Simulation summary

Formula	Functional	Remark	Thermochemical threshold Eth(0 K) [eV]
F-atom loss on electron ionization of gaseous Si(SiH₃)F₂ (products: Si(SiH₃)F⁺ + F + 2 e⁻)	B2GP-PLYP-D3(BJ)//ωB97X-D3(BJ)	not checked against measurements	13.54
gas-phase dissociative ionization e⁻ + HfCpH → HfCp + H⁺ + 2 e⁻	r2SCAN-D4//ωB97X-D3(BJ)	not checked against measurements; a ground state's spin is unsure; a structure keeps a stray imaginary mode	16.71
gas-phase dissociative attachment (e + WF₅(OH) → OH⁻ + WF₅)	ωB97M-V//ωB97X-D3(BJ)	not checked against measurements	2.29
gas-phase reaction e + CrCl₂ → CrCl + Cl⁺ + 2e	CCSD(T)//ωB97X-D3(BJ)	not checked against measurements	16.83